DFT results

| Formula | Space group | Theory | Static k value | lab value |
|---|---|---|---|---|
| sodium tetrathioarsenate | P-421c, no. 114 | r2SCAN | 10.3 | - |
| FrV3O6(TeO3)2 | P63, no. 173 | r2SCAN | 12.3 | - |
| RbNbB2O6 | Cc, no. 9 | r2SCAN | 10.7 | - |
| thallium(I) tricyanomethanide | P-1, no. 2 | r2SCAN | 7.4 | - |
| Cs2K8U5O20 | I4/m, no. 87 | r2SCAN+rVV10 | 11.8 | - |
| beryllium titanate | Pmc21, no. 26 | r2SCAN | 11.3 | - |
| Ba5O4(O2) | I4mm, no. 107 | r2SCAN | 24.7 | - |
| dibismuth triselenide | Cm, no. 8 | r2SCAN+rVV10 | 311.2 | Bi2Se3 (R-3m): static permittivity = 113 (in the basal plane) |
| OsSbTe | P21/c, no. 14 | r2SCAN+rVV10 | 26.1 | - |
| thallium lead triiodide | Cmcm, no. 63 | r2SCAN+rVV10 | 20.6 | static permittivity = 35 (CaIrO3 type, single crystal) |
| NaTlIn2Se4 | I422, no. 97 | r2SCAN+rVV10 | 23.9 | - |
| fluorite-type strontium difluoride | - | r2SCAN | 6.6 | static permittivity = 6.4647 (fluorite, 298 K) |